{"compound": "anatase-phase TiO2 with 2 Bi substituted for Ti and 1 O atom removed in a cell of 12 formula units", "system": "most stable arrangement identified, P1 cell fully relaxed at 0 GPa", "method": "r²SCAN+rVV10", "remark": "not checked against measurements; the anatase cell is partly reconstructed", "average Bi–ligand bond length [Å]": 2.266, "effective co-ordination number of bismuth": 5, "average Ti–ligand bond length [Å]": 1.913, "effective co-ordination number of titanium": 5.1}
{"compound": "defect-pyrochlore-type BiAlO3", "system": "stress-free, space group Cc", "method": "r²SCAN+rVV10", "remark": "not checked against measurements; the defect-pyrochlore cell's phonons weren't tested", "average Bi–ligand bond length [Å]": 2.165, "effective co-ordination number of bismuth": 3.4, "average Al–ligand bond length [Å]": 1.863, "effective co-ordination number of aluminum": 4.9}